Computed values

rev-vdW-DF2 with HSE06 band edges run on monoclinic Al7InN8 (Cm), As_N, ordered alloy, Wyckoff position 2a, coordinated by 4 Al at an average distance of 1.94 Å, chemical potentials referenced to the elemental phases (remark: not checked against measurements) finished: formation energy with the Fermi level at midgap = 4.20 eV, defect charge state q (EF at midgap) = 0.00 e
RPBE on rescaled PBEsol geometries run on WSi2, (3 3 -2) surface, C11b structure, unreconstructed, vicinal to (110), lowest-energy edge termination in PBEsol at midway chemical potentials, whose least coordinated atom is Si with 5 neighbours, with 1 more Si atom per period than the crystal and its terraces would have (remark: not checked against measurements) finished: work function Φ = 4.23 eV
r2SCAN+rVV10//rev-vdW-DF2 run on SiBr3* dissociation to SiBr2* + Br* at the (110) surface of molybdenum (remark: not checked against measurements) finished: reaction energy with each species adsorbed separately = -2.22 eV
PBE0-D3(BJ) on r2SCAN+rVV10 geometries run on non-crystalline SiOCN with 11 atom % H (represented by Si40O40N18C10H14), reaction Si-N + H2 → Si-H + H-N of one molecule with one Si-N bond, attack on one representative Si center with 2 O, 1 N and 1 C neighbors, breaking its 1.73 Å bond to the N that bridges 3 Si at 116° and 118° to that bond (remark: the glass is a bond-switching model) finished: calculated zone-centre energy gap of the cell prior to the molecule's arrival = 6.46 eV, calculated cell bandgap at the Γ point with the molecule adjacent, prior to reaction = 6.50 eV
ωB97M-V//ωB97X-D3(BJ) run on gaseous CH3F, name: fluoromethane finished: VIE = 13.06 eV, adiabatic IP = 12.28 eV
RPBE on rescaled rev-vdW-DF2 geometries run on Nb replacing one Si atom in the outermost atomic layer of the Si-terminated (112) surface of tetragonal MoSi2 (remark: the same calculation in rev-vdW-DF2 missed its lab check on pure metals) finished: E_sub (Nb replacing Si, solid Nb and Si as references) = 1.09 eV, segregation energy E_seg with respect to the same type of site at a depth of 4.4 Å (negative if this site is favoured) = -0.45 eV
r2SCAN+rVV10 run on pristine W(110), full inhibitor layer of thiophene (bound by thiophene → C4H4S*), A = 1.48 nm², θ = 2.7 molecules nm⁻² finished: workfunction = 3.56 eV
ωB97M-V//ωB97X-D3(BJ) run on gaseous Me2SO2, name: dimethyl sulfone finished: O 2p component of the MO emptied upon vertical ionization = 59 %, C 2p component of the MO emptied upon vertical ionization = 30 %, contribution from outside the free atoms' occupied shells to the orbital emptied by vertical ionisation = 6 %, rms radius of the hole orbital for vertical ionization = 1.7 Å
r2SCAN + T-matrix and Boltzmann transport run on monoclinic Ga2O3, In_Ga, octahedral Ga site, neutral charge state, defect concentration 1 × 10²⁰ cm⁻³ (remark: this method missed its lab check) finished: mean phonon-defect scattering rate τ⁻¹ at a frequency of 1.5 THz = 0.77 ns⁻¹, mean phonon-defect scattering rate τ⁻¹ at a frequency of 2 THz = 3.6 ns⁻¹, mean phonon-defect scattering rate τ⁻¹ at a frequency of 3 THz = 46 ns⁻¹, mean phonon-defect scattering rate τ⁻¹ at a frequency of 4 THz = 43 ns⁻¹, mean phonon-defect scattering rate τ⁻¹ at a frequency of 6 THz = 34 ns⁻¹
r2SCAN+rVV10 run on AlN(10-10), with one OH on each top Al and one H on each top N, after adsorbing 4.3 HF per nm², reaction HF(g) → HF(surface, split or whole), 0.93 nm² cell (remark: not checked against measurements; a rebuilt layer, which a real surface needn't reach; the starting surface has a lower form) finished: mean differential reaction energy over the range from zero to this coverage = -2.35 eV, mean differential reaction energy over the coverage step from 2.2 per nm² to this coverage = -2.54 eV
optB88-vdW//rev-vdW-DF2 run on Ta(CH3CH(CH2)CH3)Cl4* + H* → TaCl4* + CH3CH(CH3)CH3* on the Al-terminated Al3Ta(110) surface (remark: this method puts whole depositions too far uphill; the program warned about an electronic state) finished: reaction energy with each species adsorbed separately = -1.57 eV
r2SCAN+rVV10 run on clean Si(001)-2×1, strained by +3.0% in its plane, reaction SiH2Cl2(g) → SiH2Cl* + Cl* (dissociative adsorption; the two halves go to facing atoms of two dimer rows) at whichever two nearby dimer atoms give the lowest path (bare Si and bare Si), 2.51 nm² cell (remark: a bare dimer is flat rather than buckled in some state; on this stretched face a flat dimer may be lower) finished: transition-state interatomic distance of the Si–Si bond made in the reaction = 3.28 Å, TS distance between the Cl and Si atoms that become bonded = 2.88 Å, d(Si–Cl) at the TS (bond cleaved) = 2.10 Å, minimum possible magnitude of the imaginary frequency at the saddle point = 72 cm-1
HSE06 on r2SCAN geometries run on InGaZnO4 with an amorphous structure, O atom (neighbours Ga at 1.95 Å (which has 5 O), Zn at 2.01 Å (5 O), Zn at 2.06 Å (3 O), Zn at 2.07 Å (4 O), In at 2.42 Å (6 O); 2.46 Å from the defect) at an O vacancy holding two H (charge +1; as two H on metals; the missing O was bonded to 1 Ga and 3 Zn; nearest metals Zn at 1.8 Å, Zn at 1.9 Å, Zn at 2.6 Å, Ga at 3.1 Å and In at 3.4 Å) (remark: a learned potential made the glass; the structure isn't a minimum in HSE06; this form is never the stable one in HSE06) finished: local s spin magnetization inside the PAW sphere = 0.005 electrons, p-orbital spin population in the atom's PAW sphere = 0.113 electrons
r2SCAN ΔSCF on r2SCAN+rVV10 geometries run on F-terminated amorphous Al2O3 (7.2 F nm⁻²), N atom (bonded to H and 2 C, and to Al of the surface) of intact adsorbed HNMe2, 0.90 nm⁻² coverage (remark: not checked against measurements; one small patch, and a learned potential made the glass; the surface is metastable, as it has a lower form) finished: core-level N 1s binding-energy shift (relative to N bonded to H and 2 C in gaseous HNMe2) = 2.37 eV, initial-state part of the N 1s shift (relative to N bonded to H and 2 C in gaseous HNMe2) = 3.44 eV, final-state (screening) part of the N 1s shift (relative to N bonded to H and 2 C in gaseous HNMe2) = -1.07 eV
rev-vdW-DF2//r2SCAN+rVV10 run on α-cristobalite SiO2(101) with 4.9 single silanols per nm², etch step (*NH)3SiF + H(g) → (*NH)2SiHF + *NH• (H• breaking the Si-N back bond, from the Si side; NH in place of three of the site's O neighbours), 1.63 nm² cell (remark: not checked against measurements) finished: adsorption energy before reaction (negative if bound) = -0.08 eV, product energy relative to the isolated reactants, at the most favourable site found = 0.91 eV
DFT (r2SCAN) run on Ga vacancy with added 3 H near the interface of amorphous SiO2 on amorphous InGaZnO4 (model 2), d_int = 2.4 Å (in a-InGaZnO4, from interface #1) (remark: one site in one model; a metastable level in HSE06; the glass itself may hold the carrier; includes a wider rearrangement of the stack; the same calculation in HSE06 missed its lab check) finished: Fermi level above the amorphous InGaZnO4 VBM at which charge states +2 and +1 have equal formation energy = 0.82 eV